Computed values

[r²SCAN+rVV10 on rev-vdW-DF2 geometries] Ag(111) (clean surface), ordered monolayer of the phosphonic acid C10H6F17O3P (R-PO(OH)2 → RPO3H* + ½ H2, R = 1H,1H,2H,2H-perfluorodecyl) (remark: this kind of calculation missed its lab check): packing density with the lowest energy per molecule (out of 2.32, 2.78 and 3.47) = 3.47 molecules/nm²
[BEEF-vdW on rev-vdW-DF2 geometries] Mo(110) (clean surface), ordered monolayer of the phosphonic acid C4H11O3P (R-PO(OH)2 → RPO3* + H2, R = butyl) (remark: this kind of calculation missed its lab check): packing density with the lowest energy per molecule (out of 3.58, 4.09 and 4.77) = 3.58 molecules/nm²
[rev-vdW-DF2] Au(111) (clean surface), ordered monolayer of the phosphonic acid C8H19O3P (R-PO(OH)2 → RPO3H* + ½ H2, R = octyl) (remark: this kind of calculation missed its lab check; without the herringbone reconstruction): packing density with the lowest energy per molecule (out of 3.43, 3.92 and 4.58) = 4.58 molecules/nm²
[rev-vdW-DF2] bare W(110), ordered monolayer of the phosphonic acid C2H7O3P (R-PO(OH)2 → RPO3H* + ½ H2, R = ethyl) (remark: this kind of calculation missed its lab check): packing density with the lowest energy per molecule (out of 3.54, 4.04 and 4.72) = 4.72 molecules/nm²
[BEEF-vdW on rev-vdW-DF2 geometries] clean anatase TiO2(101) surface, ordered monolayer of the alcohol C4H10O (R-OH → RO* + H*, R = butyl, H* on a surface anion) (remark: this kind of calculation missed its lab check; at one density or more, protons moved, so the layer isn't quite the equation's product): packing density with the lowest energy per molecule (out of 2.58, 3.45 and 5.17) = 3.45 molecules/nm²
[optB88-vdW on rev-vdW-DF2 geometries] bare monoclinic HfO2(-111) substrate, ordered monolayer of the phosphonic acid C11H25O4P (R-PO(OH)2 → RPO3H* + H*, R = 11-hydroxyundecyl, H* on a surface anion) (remark: this kind of calculation missed its lab check; at one density or more, a proton has passed between the heads, so the equation gives their average form; at one density or more, protons moved, so the layer isn't quite the equation's product): packing density with the lowest energy per molecule (out of 2.29 and 4.58) = 2.29 molecules/nm²
[optB88-vdW on rev-vdW-DF2 geometries] pristine Cu2O(111), ordered monolayer of the thiol C11H22S (R-SH → RS* + H*, R = undec-10-enyl, H* on a surface anion) (remark: this kind of calculation missed its lab check; a non-stoichiometric surface may be more stable; at one density or more, the molecules pull a cation off the surface, and may etch it; at one density or more, includes a rearrangement of the surface): packing density with the lowest energy per molecule (out of 3.23 and 4.84) = 3.23 molecules/nm²
[BEEF-vdW on rev-vdW-DF2 geometries] Cu(111) (clean surface), ordered monolayer of the alkyne C20H38 (R-C≡CH → RCC* + ½ H2, R = octadecyl) (remark: this kind of calculation missed its lab check): packing density with the lowest energy per molecule (out of 3.64, 4.55 and 5.21) = 3.64 molecules/nm²